First-principles data

silicon, gold–antimony defect pair (Au_Si–Sb_Si), charge -1, spin 1/2, about Cs symmetry, nucleus: Si with 4 Si at 2.36 to 2.37 Å, 5.89 Å from the atom with the most spin, mean of 2 alike by r²SCAN on HSE06 geometries (remark: the isotropic part lacks core polarization) => ²⁹Si isotropic hf coupling (Axx + Ayy + Azz)/3 -36.4 MHz, anisotropic part b of the silicon-29 hyperfine interaction (where A∥ = a + 2b) -4.28 MHz
4H-silicon carbide (P6_3mc, #186), phosphorus–titanium defect pair (P_C–Ti_Si), 4H polytype, charge 0, spin 1/2, on the quasi-cubic site of C and the quasi-cubic site of Si, about Cs symmetry, nucleus: Si with 4 C at 1.83 to 1.90 Å, 3.23 Å from the atom with the most spin, mean of 2 alike by PBEsol on HSE06 geometries (remark: not fully relaxed; the isotropic part lacks core polarization) => ²⁹Si isotropic hf coupling (Axx + Ayy + Azz)/3 -19.2 MHz, anisotropic part b of the silicon-29 hyperfine interaction (where A∥ = a + 2b) -0.88 MHz